Computed values

## (110)-oriented silicon with hydrogen surface termination outside the reaction site, gain peak (mostly the umbrella of CH3 bonded to Si) in the infrared difference spectrum (after less before, reacting groups only, field normal to the surface, 20 cm-1 line width) of the step SiH3CH3(g) → SiH2CH3* + H* (at two bonded surface atoms (bare Si and bare Si)), slab model with a cell area of 1.3 nm²
r²SCAN+rVV10 results
remark: not checked against measurements; the product may have lower forms
infrared intensity gained (per cell, as that of one line of the same height): 3.2 km/mol